Simulation summary

Formula  Symmetry  Theory  Result
Zn6S3Se2Te  P-4m2  PET-OMat-S (machine-learned potential)  elastic constant C44 37.36 GPa; Poisson's ratio (Hill average) 0.291; longitudinal speed of sound in a polycrystal 4.533 km/s; transverse speed of sound in a polycrystal 2.460 km/s; elastic Debye temperature 288.3 K
SrRh3Ga2  P6/mmm  PET-OMat-S (machine-learned potential)  elastic constant C44 65.66 GPa; Poisson's ratio (Hill average) 0.286; longitudinal speed of sound in a polycrystal 4.873 km/s; transverse speed of sound in a polycrystal 2.668 km/s; elastic Debye temperature 337.0 K
MgSrNI  P-3m1  PET-MAD-S 1.6 (machine-learned potential)  elastic constant C44 22.16 GPa; Poisson's ratio (Hill average) 0.289; longitudinal speed of sound in a polycrystal 4.354 km/s; transverse speed of sound in a polycrystal 2.373 km/s; elastic Debye temperature 281.2 K
Al2GaIn3N6  P3m1  PET-MAD-S 1.6+D3(BJ) (machine-learned potential)  elastic constant C44 63.83 GPa; Poisson's ratio (Hill average) 0.300; Vickers hardness (empirical estimate) 11.87 GPa; longitudinal speed of sound in a polycrystal 6.832 km/s; transverse speed of sound in a polycrystal 3.650 km/s; elastic Debye temperature 517.0 K
NbRuCu  P63/mmc  MACE-MPA-0 (machine-learned potential)  elastic constant C44 33.34 GPa; Poisson's ratio (Hill average) 0.381; longitudinal speed of sound in a polycrystal 5.643 km/s; transverse speed of sound in a polycrystal 2.477 km/s; elastic Debye temperature 341.4 K
PbMgSe2  P-3m1  PET-OMAD-S (machine-learned potential)  elastic constant C44 35.07 GPa; Poisson's ratio (Hill average) 0.277; longitudinal speed of sound in a polycrystal 3.740 km/s; transverse speed of sound in a polycrystal 2.077 km/s; elastic Debye temperature 237.3 K
Pb2HfSiO8  I-4m2  PET-OMat-S (machine-learned potential)  elastic constant C44 11.76 GPa; Poisson's ratio (Hill average) 0.398; longitudinal speed of sound in a polycrystal 4.741 km/s; transverse speed of sound in a polycrystal 1.953 km/s; elastic Debye temperature 277.4 K
Na2KP  Fm-3m  DFT (LDA)  elastic constant C44 20.98 GPa; Poisson's ratio (Hill average) 0.243; longitudinal speed of sound in a polycrystal 4.882 km/s; transverse speed of sound in a polycrystal 2.846 km/s; elastic Debye temperature 337.3 K